Calculated properties

r2SCAN+rVV10 gives a cubic HfN (100)/tetragonal Zn3P2 (001) junction (remark: this method failed a lab check: work of separation) a work of separation per unit area of 1.34 J/m2.
r2SCAN+rVV10 predicts that a face-centered cubic Pt (111)/monoclinic Te2O5 (001) junction (remark: this method failed a lab check: work of separation) has a work of separation per unit area of 1.09 J/m2.
r2SCAN+rVV10 gives a monoclinic Zn2V2O7 (110)/hexagonal BN (0001) junction a work of separation per unit area of 0.27 J/m2, a shortest nearest-neighbour distance across the interface of 2.66 angstrom and an interfacial dipole shift of 0.19 eV.
r2SCAN+rVV10 gives a tetragonal SnO2 (100)/trigonal La2O2S (01-11) junction a work of separation per unit area of 0.88 J/m2, a shortest nearest-neighbour distance across the interface of 2.02 angstrom and an interfacial dipole shift of 1.43 eV.
r2SCAN+rVV10 predicts that a monoclinic ZnAs2 (100)/PbFCl-type LaSF (101) junction has a work of separation per unit area of 0.48 J/m2, a shortest nearest-neighbour distance across the interface of 2.55 angstrom and an interfacial dipole shift of 0.17 eV.
r2SCAN+rVV10 gives Au (001) bonded to S-terminated 211 MAX-type Ti2SC (0001) an interface separation energy of 1.44 J/m2, an adhesion energy Wad (capped at twice the metal's surface energy) of 1.44 J/m2, a Young contact angle θY of 88 ° and an interfacial separation of 2.42 angstrom.
r2SCAN+rVV10 predicts that a rhombohedral RbDyO2 (10-14)/cubic CdSe (110) junction has a work of separation per unit area of 0.54 J/m2, a shortest nearest-neighbour distance across the interface of 2.19 angstrom and an interfacial dipole shift of -2.34 eV.
r2SCAN+rVV10 gives Ca (111) bonded to Ta-terminated ε-Fe2N-type Ta2N (10−11) an interface separation energy of 2.51 J/m2, an adhesion energy Wad (capped at twice the metal's surface energy) of 1.12 J/m2, a Young contact angle θY of 0 ° and an interfacial separation of 1.88 angstrom.
r2SCAN+rVV10 predicts that a cubic CoSi2 (111)/hexagonal Mg (0001) junction has a work of separation per unit area of 2.02 J/m2, a shortest nearest-neighbour distance across the interface of 2.58 angstrom and a V_CPD of 1.35 eV.
r2SCAN+rVV10 gives R-3m ScAlCO(10-11) on I-42d ZnCN2(110) a work of separation per unit area of 1.56 J/m2, a shortest nearest-neighbour distance across the interface of 2.00 angstrom and an interfacial dipole shift of -1.83 eV.
r2SCAN+rVV10 predicts that a tetragonal TiAl3 (101)/monoclinic Y2SiO5 (11-1) junction (remark: this method failed a lab check: work of separation) has a work of separation per unit area of 1.45 J/m2.
r2SCAN+rVV10 gives a hexagonal LaCu2 (10-11)/cubic ScSe (100) junction a work of separation per unit area of 1.21 J/m2, a shortest nearest-neighbour distance across the interface of 2.53 angstrom and a V_CPD of 0.13 eV.
r2SCAN+rVV10 gives Pnnm CrB4(101) on I41/a SrZnF4(001) (remark: this method failed a lab check: work of separation) a work of separation per unit area of 0.83 J/m2.
r2SCAN+rVV10 predicts that an orthorhombic FeAl6 (100)/cubic Mg2Ge (110) junction (remark: this method failed a lab check: work of separation) has a work of separation per unit area of 1.58 J/m2.
r2SCAN+rVV10 predicts that a cubic Ti2C (100)/cubic YPo (100) junction has a work of separation per unit area of 1.35 J/m2, a shortest nearest-neighbour distance across the interface of 2.54 angstrom and a V_CPD of 0.41 eV.
r2SCAN+rVV10 predicts that P6/mmm TaB2(10-12) on P4/mmm MnAl(001) has a work of separation per unit area of 3.75 J/m2, a shortest nearest-neighbour distance across the interface of 2.04 angstrom and a V_CPD of 1.19 eV.